First-principles data

monoclinic magnesium metaphosphate in C2, compare: structure by PBEsol against the same structure => PBEsol energy relative to the lower-energy structure in its trial report 42 meV atom⁻¹
rhombohedral LiAgGe2Cl6 in R3 by DFT-HSE06 => theoretical E_gap 4.72 eV
matlockite-type lead bromide fluoride by DFT-r2SCAN => electron density-of-states effective mass 0.42 mₑ, electron effective mass in the lightest direction 0.33 mₑ, heaviest principal electron mass 0.49 mₑ, energy separation to the next conduction band at the CBM 1.69 eV, hole density-of-states effective mass 1.07 mₑ, lowest hole effective mass in any crystal direction 1.07 mₑ
tetragonal LiAgCrO4 in I-4, NM calculation by DFT-r2SCAN => ΔHf -1.63 eV per atom
CaC2-type lutetium dicarbide by r2SCAN+rVV10 => mean atomic volume 12.6 Å³ per atom
tetragonal sulfur diiodide in P42nm by DFT-r2SCAN => mean atomic volume 39.1 Å³ per atom
anti-CdI2-type dititanium monoxide by r2SCAN+rVV10 => magnetic moment per atom 0.00 μB/atom
cubic Sc2AlGe in Fm-3m by DFT-PBEsol => density 4.21 g/cm^3, DOS at EF 0.72 per eV per atom
cubic AgTeS in P213 by DFT-PBEsol => density 6.49 g/cm^3, DOS at EF 0.58 per eV per atom
tetragonal Mg4Pt5ZnGe5 in I-4 by DFT-r2SCAN => hyperbolic bandwidth 0.00 eV, C* 38, CIE L* 89, a* (CIE 1976 L*a*b*) -6, b* color value (+ yellow, − blue) 37, minimum plasma energy over polarizations 6.19 eV
ZrTi2Ga4 in I4/mmm by linear response in r2SCAN => λ 0.44
orthorhombic CsPaB2O6 in Pmn21 by DFT-r2SCAN => magnetic moment per atom 0.00 μB/atom
Ba2GaSbO6 in Fm-3m by DFT-r2SCAN => density 7.13 g/cm^3, atomisation energy per atom 5.07 eV per atom
Sr2CdZn3P4 in Pm by DFT-r2SCAN => mean effective mass m* of the heavier charge carrier 0.40 mₑ
monoclinic Al3PS3 in Cm by optB86b-vdW => density 2.37 g/cm^3, formation energy ΔEcp relative to the most competing phases 67 meV atom⁻¹
tetragonal Y2Ag in I4/mcm by r2SCAN+rVV10 => density 5.78 g/cm^3, atomisation energy per atom 4.11 eV per atom, DOS at EF 0.84 per eV per atom